Calculated properties

Within HSE06, MnGa2WO8 [Cmmm] is found to have a theoretical E_gap of 2.32 eV. Within r2SCAN, La4Hf3O12 [P-1] is found to have a stiffness coefficient c44 of 69.8 GPa, a stiffness coefficient c55 of 59.9 GPa, a stiffness coefficient c66 of 71.5 GPa, a stiffness coefficient c14 of -5.1 GPa, a stiffness coefficient c15 of 6.4 GPa and a stiffness coefficient c16 of -11.3 GPa. Within r2SCAN, monoclinic Ru4Ti3Ba2O18 [P21/c] is found to have a me* along c of 0.74 mₑ and an effective mass of electrons along the crystallographic b axis of 2.9 mₑ. Within r2SCAN, tetragonal Rh8Ti [I4/mmm] is found to have a stiffness coefficient c11 of 475 GPa, a stiffness coefficient c12 of 115 GPa, a stiffness coefficient c13 of 205 GPa, a stiffness coefficient c33 of 388 GPa, a stiffness coefficient c44 of 182 GPa and a stiffness coefficient c66 of 107 GPa. Within r2SCAN, monoclinic Mo2Ti4Si3C3 [C2/c] is found to have a mean Ti Bader volume of 9.1 Å³, a mean Mo Bader volume of 13.4 Å³, a mean Si Bader volume of 18.6 Å³ and a mean C Bader volume of 11.2 Å³. Within r²SCAN+rVV10, orthorhombic Sn2La5Te2 [Cmce] is found to have a closest Sn–Sn contact distance of 3.08 Å, a NN La–Sn separation of 3.27 Å and a NN La–Te separation of 3.29 Å. tetragonal Mg2LaH7 [P41212] was studied in r2SCAN, where its number of 5d electrons per lanthanum atom in filled states equals 2.1, its DOS-weighted average of E − E_VBM over occupied La 5d states equals -2.44 eV, its number of 4f electrons per lanthanum atom in filled states equals 0.2, its DOS-weighted average of E − E_VBM over occupied La 4f states equals -1.02 eV, its number of 1s electrons per hydrogen atom in filled states equals 1.4 and its DOS-weighted average of E − E_VBM over occupied H 1s states equals -2.47 eV. monoclinic Zn2AgTe3 [Cc] was studied in r²SCAN+rVV10, where its mean Bader charge on silver atoms equals 0.13 e, its mean Bader charge on zinc atoms equals 0.56 e and its mean Bader charge on tellurium atoms equals -0.42 e. Within r²SCAN+rVV10, Y4PBr6 [Pbam] is found to have an orbital-resolved DOS at EF for Y 4d (eV⁻¹ per Y atom) of 0.42, an orbital-resolved DOS at EF for P 3p (eV⁻¹ per P atom) of 0.019 and an orbital-resolved DOS at EF for Br 4p (eV⁻¹ per Br atom) of 0.022. Within r²SCAN+rVV10, tetragonal AuRb2CsO [P4/mmm] is found to have a formation energy per atom of -0.75 eV/atom. Within HSE06, monoclinic ScLa2Cs3Se6 [C2/m] is found to have a theoretical E_gap of 2.67 eV. Within r2SCAN, tetragonal FeMgY2C [P4/mmm] is found to have a CIELAB lightness of 77, an a* value of -2, a CIELAB b* (+ yellow, − blue) of 1 and a CIELAB chroma C* of 2. rhombohedral Au2SbSe [R-3m] was studied in r2SCAN, where its theoretical E_gap equals 0.00 eV. Within r²SCAN+rVV10, orthorhombic AlCaRbS3 [Cmcm] is found to have a NN Al–S separation of 2.20 Å, a NN Ca–S separation of 2.79 Å and a NN Rb–S separation of 3.39 Å. Within r2SCAN, NpCo2GeC [Cmcm] is found to have a number of 6d electrons per neptunium atom in filled states of 2.6, a number of 5f electrons per neptunium atom in filled states of 4.0, a Np 5f-band center vs. EF (occupied states) of -0.92 eV, a number of 3d electrons per cobalt atom in filled states of 7.8, a Co 3d-band center vs. EF (occupied states) of -2.14 eV and a number of 4s electrons per germanium atom in filled states of 1.3. tetragonal NiLuBC [P4/nmm] was studied in r2SCAN, where its Im ε_inter at ħω = 0.5 eV equals 14, its Im ε_inter at ħω = 0.75 eV equals 22, its Im ε_inter at ħω = 1 eV equals 20, its Im ε_inter at ħω = 1.25 eV equals 23, its Im ε_inter at ħω = 1.5 eV equals 23 and its Im ε_inter at ħω = 2 eV equals 21. Within r2SCAN, orthorhombic GaTh [Pnma] is found to have a volume-specific absorption cross-section σ_abs/V of a small sphere in H₂O (400–700 nm) of 13 μm²/μm³ and a volume-specific absorption cross-section σ_abs/V of a small sphere in H₂O (700–1350 nm) of 4.0 μm²/μm³. Within r2SCAN, orthorhombic Al8CuIr2 [Immm] is found to have a theoretical band gap including spin-orbit coupling of 0.00 eV. Within r2SCAN, hexagonal Zn4AuSc [P6/mmm] is found to have a wavelength at the reflectance minimum of 520 nm and a reflectance at the dip of 51 %. Within r²SCAN+U, trigonal Ir2NiSr3O9 [P-3m1] is found to have an EFG tensor eigenvalue Vzz for Ni of -0.07 ×10²¹ V/m², a η of the EFG at Ni of 0.00, an abs(CQ) for Ni of 0.280 MHz and a highest Ni NQR frequency of 0.140 MHz. Within r2SCAN, La12Zn5In [Immm] is found to have a density of states at the Fermi level of 1.01 per eV per atom. orthorhombic Sr3TeO4I2 [Amm2] was studied in r2SCAN, where its number of 5s electrons per tellurium atom in filled states equals 1.4, its DOS-weighted average of E − E_VBM over occupied Te 5s states equals -8.15 eV, its number of 5p electrons per tellurium atom in filled states equals 2.0, its DOS-weighted average of E − E_VBM over occupied Te 5p states equals -3.84 eV, its number of 5p electrons per iodine atom in filled states equals 5.7 and its DOS-weighted average of E − E_VBM over occupied I 5p states equals -1.52 eV. Within r2SCAN, orthorhombic In3Nb12Si [Pmmm] is found to have a density of states at the Fermi level of 1.36 per eV per atom. Within r2SCAN, monoclinic BeTlCsF4 [P21/m] is found to have an energy separation between the two highest valence bands of 0.00 eV. trigonal TcLiCsI6 [P312] was studied in r²SCAN+rVV10, where its EFG tensor eigenvalue Vzz for Cs equals -5.54 ×10²¹ V/m², its η of the EFG at Cs equals 0.01, its abs(CQ) for Cs equals 0.460 MHz, its highest Cs NQR frequency equals 0.099 MHz, its EFG tensor eigenvalue Vzz for Li equals 0.00 ×10²¹ V/m² and its EFG tensor eigenvalue Vzz for Tc equals 0.109 ×10²¹ V/m². Mn2CoPt5 [Pbam] was studied in r2SCAN, where its mean Mn Bader volume equals 9.7 Å³, its mean Co Bader volume equals 10.6 Å³ and its mean Pt Bader volume equals 17.3 Å³. Within r2SCAN, tetragonal ZnIr4Ca2Si3 [P-4m2] is found to have a formation energy per atom of -0.88 eV/atom. orthorhombic Ga9Pd4Sc11 [Cmmm] was studied in r2SCAN, where its mean Sc Bader volume equals 11.8 Å³, its mean Pd Bader volume equals 23.0 Å³ and its mean Ga Bader volume equals 24.4 Å³. Within r2SCAN, Ba5(BO3)3Br [C2221] is found to have a stiffness coefficient c11 of 123 GPa, a stiffness coefficient c12 of 42.9 GPa, a stiffness coefficient c13 of 51.0 GPa, a stiffness coefficient c22 of 89.0 GPa, a stiffness coefficient c23 of 50.6 GPa and a stiffness coefficient c33 of 90.2 GPa. triclinic MoBa2O5 [P1] was studied in r²SCAN + SOC, where its r2SCAN Eg w/ SOC equals 2.58 eV. Within HSE06, monoclinic YEuLiSe3 [C2/m] is found to have a theoretical E_gap of 1.09 eV. Ag2NiVSe4 [P-42m] was studied in r²SCAN+rVV10, where its theoretical E_gap equals 0.09 eV.